DFT results

With DFT-PBEsol, we obtain for GeSi8C (R3m) an E_form of 0.20 eV atom⁻¹.

Calculations on Ta3MoC4 (I4/mmm) with DFT-PBEsol yield a mean atomic volume of 10.8 A^3/atom.

With MS2, we obtain for Ag3GeS4 (Pmn2_1) a DOS within ~0.4 eV of E_F of 0.597 states/eV per atom.

With DFT-r2SCAN, we obtain for β′-TaRu an optical reflectivity at a wavelength of 589 nm of 49.38 %, an optical constant n at 589 nm of 3.928, a 589 nm extinction coefficient of 2.599 and an optical constant n at 193 nm of 1.487.

Calculations on C10H9NO2 (P2_1) (at 2 GPa) with HSE06+D3(BJ) yield a computed bandgap energy of 3.70 eV.

Calculations on Rh3Pd (Imm2) with DFT-PBEsol yield a DOS within ~0.2 eV of E_F of 1.917 states/eV per atom and an average Fermi velocity of 2.566 10⁵ m/s.

With r²SCAN+SOC, we obtain for YPt3B2 (P6/mmm) an E_form of -0.60 eV atom⁻¹.

Calculations on B3NAs2 (P3m1) with MS1 (remark: doubtful: it includes the strain energy of another functional's geometry) yield an E_form of 0.12 eV atom⁻¹.